DFT results

[r2SCAN meta-GGA] non-crystalline InGaZnO₄, O atom (bonded to 1 In, 1 Ga and 2 Zn; 3.89 Å from the defect) at interstitial H (charge -1; as H on metal; nearest metals Ga at 1.6 Å, Zn at 1.8 Å, Zn at 2.9 Å, Zn at 3.2 Å and Zn at 3.3 Å) (remark: such values missed their lab check; a learned potential made the glass; the structure isn't a minimum in HSE06; usually not the lowest form at this charge): ¹⁷O C_Q = -1.62 MHz, EFG asymmetry parameter η = 0.45